| Formula | Symmetry | Case | Functional | Workfunction [eV] | experimental value |
|---|---|---|---|---|---|
| MgCoNi | Imma | (301) surface plane | r2SCAN meta-GGA | 3.76 | - |
| TaMn | P4/nmm | (103) surface | r2SCAN meta-GGA | 4.28 | - |
| CuCr4VS8 | P3m1 | (11-20) surface plane | r2SCAN meta-GGA | 5.37 | - |
| Hf4MnCo3 | Im-3m | (211) surface plane | r2SCAN+rVV10 | 3.81 | - |
| BaCaB4C4 | P4/mbm | (001) surface | r2SCAN meta-GGA | 1.95 | - |
| AgSbSe | P2_1/c | (10-2) surface plane | r2SCAN+rVV10 | 4.54 | - |
| tetragonal molybdenum disilicide | - | (103) surface plane | DFT (PBEsol) | 4.63 | MoSi2 (I4/mmm): work function 4.73 eV |
| Fe2As (diiron arsenide) | Amm2 | (120) surface plane | r2SCAN meta-GGA | 4.49 | - |
| YFe3Si2 | P63/mmc | (0001) surface | r2SCAN meta-GGA | 2.77 | - |
| Hf2VRu3 | P-3m1 | (11-20) surface plane | r2SCAN meta-GGA | 4.28 | - |
| Co3Ni | I4/mmm | (112) surface plane | r2SCAN meta-GGA | 4.98 | - |
| Na6Li6Hf4Ti3S18 | P-1 | (001) surface plane | r2SCAN meta-GGA | 1.56 | - |
| MoMn4C2 | C2/c | (311) surface plane | r2SCAN meta-GGA | 4.19 | - |
| Fe13Si2 | P-1 | (1-21) surface plane | r2SCAN meta-GGA | 4.77 | - |
| MnFe | P4/nmm | (110) surface plane | r2SCAN meta-GGA | 4.55 | - |
| La5As4H | I4/m | (310) surface | r2SCAN meta-GGA | 2.78 | - |
| Li4SrIn4Ge4 | P-3m1 | (10-11) surface | r2SCAN meta-GGA | 3.92 | - |
| MnCu2 | I4/mmm | (110) surface | r2SCAN meta-GGA | 4.57 | - |
| CuAsTe | Pnma | (010) surface plane | r2SCAN meta-GGA | 5.02 | - |
| TaReOsAl | F-43m | (110) surface plane | r2SCAN meta-GGA | 4.78 | - |
| Mn3PdGa8 | P4/mmm | (110) surface | r2SCAN meta-GGA | 4.39 | - |
| Cr2P (dichromium phosphide) | Pnma | (111) surface plane | r2SCAN meta-GGA | 3.72 | - |
| Mn2Fe3Ge3 | Cmcm | (010) surface plane | r2SCAN meta-GGA | 4.59 | - |
| Mn2Al5 | P4/mbm | (210) surface plane | r2SCAN meta-GGA | 4.35 | - |
| Zr3Co | Cmcm | (010) surface plane | r2SCAN meta-GGA | 3.79 | - |
| AgGaAl2 | R-3m | (01-12) surface | r2SCAN meta-GGA | 4.29 | - |
| HfCuSi | Pnma | (013) surface plane | r2SCAN meta-GGA | 4.21 | - |
| TaNiB | Cmcm | (150) surface plane, non-spin-polarized | r2SCAN meta-GGA | 4.68 | - |
| L12 HfPt3 | Pm-3m | (211) surface plane | r2SCAN meta-GGA | 4.81 | - |
| Ta2OsSi | P42/n | (100) surface | DFT (PBEsol) | 4.70 | - |
| Nb2VMn3 | R-3m | (0001) surface plane | r2SCAN meta-GGA | 3.43 | - |
| DyPtAu | Pnma | (101) surface | r2SCAN meta-GGA | 4.31 | - |